First-principles data

formula & case & theory & remark & result \\
\hline
Mg at the bcc Mo Σ9 (114)[1$\bar{1}$0] symmetric tilt GB & one solute atom per 0.84 nm² & RPBE & the same calculation in r2SCAN missed its lab check & solute segregation energy to the lowest-energy site from a substitutional site in bulk Mo (negative if bound) -1.07 eV \\
Co at the coincidence interface of Mo(110) with Ta-terminated WC-type TaN(0001) & substituting on the most open Mo site, one solute atom per 1.05 nm², matched at 15:14 surface cells, rotated by 0.4°, TaN strained by 1.4% and -0.7% & r2SCAN & not checked against measurements; an idealized interface, with no sites tried inside the TaN & E$_{seg}$ vs. substitutional solute in bulk Mo (E$_{seg}$ < 0: segregation favored) 0.02 eV \\
S at the Mo(001)/TiN(001) coincidence interface & substituting on the most compressed Mo site, one solute atom per 0.79 nm², matched at 8:9 surface cells, rotated by 45°, TiN strained by -0.7% and -0.7% & r2SCAN & not checked against measurements; an idealized interface, with no sites tried inside the TiN & E$_{seg}$ vs. substitutional solute in bulk Mo (E$_{seg}$ < 0: segregation favored) -2.13 eV \\
interfacial Zn in the Mo(110)/Al$_{2}$O$_{3}$(0001) coincidence interface (alpha polymorph of Al$_{2}$O$_{3}$, Al-terminated) & substituting on the most compressed Mo site, one solute atom per 0.77 nm², matched at 11:4 surface cells, rotated by 7.1°, Al2O3 strained by 2.4% and -3.9% & r2SCAN & not checked against measurements; an idealized interface, with no sites tried inside the Al2O3; the cell's two interfaces act on each other across the thin layer & E$_{seg}$ vs. substitutional solute in bulk Mo (E$_{seg}$ < 0: segregation favored) -0.43 eV \\